[RPBE ΔSCF on r²SCAN+rVV10 geometries] Ru(0001), with a full layer of H in fcc hollows, surface Ru atom (bonded to 2 H and 9 Ru, and to 2 C of the adsorbate; 0.2 Å above the adsorbate-free surface's top heavy atom) beside reacted C2H2 (turned into C2H3 (with H from the slab, on Ru)), coverage 0.99 per nm² (remark: other products may be lower): Ru 3d5/2 binding energy (referenced to the Fermi level, calibrated to one measured line) = 280.00 eV, Ru 3d5/2 binding energy shift relative to the substrate peak = 0.00 eV